Ca$_3$PbSn$_2$ (space group P4/mmm, tetragonal)
functional: r2SCAN, from the optical spectrum
free-carrier plasma energy: 5.99 eV

Zr$_2$NH$_2$ (space group P$\bar{3}$m1, trigonal)
functional: r2SCAN
electron-phonon resistivity at 300 K along the direction of highest conductivity: 14.29 μΩ cm
ρ$_{max}$/ρ$_{min}$ over crystal directions: 1.41
r2SCAN electron-phonon resistivity at 77 K in the Ziman approximation: 1.71 μΩ cm
phonon-limited (1/ρ)(dρ/dT) at T = 300 K from r2SCAN: 0.43 % per K
τ$_{Drude}$ (300 K, r2SCAN): 6.9 fs
plasma energy ħω_p (r2SCAN): 6.33 eV